Computed values

At the PBEsol on HSE06 geometries level, Li on Ga's site next to Mn on Ga's site in wurtzite GaN (space group P63mc) (charge -2, spin 2, about Cs symmetry, nucleus: Ga with 4 N at 1.91 to 1.95 Å, 3.22 Å from the atom with the most spin) shows a ⁶⁹Ga quadrupole coupling constant of -7.40 MHz and a spin-up minus spin-down electron count in the atom's Voronoi cell of 0.012 electrons.